First-principles data

Task: estimate the LAK on r²SCAN geometries result for an O atom (bonded to 2 In and 1 Ga at 1.85 to 2.13 Å) (the lower in coupling of 2 such) in InGaZnO4 in a low-density amorphous state at 5.24 g/cm³ (melt-quench model no. 8, without defects) (remark: such values missed their lab check; a learned potential made the glass).
Answer: quadrupole coupling C_Q of ¹⁷O 2.86 MHz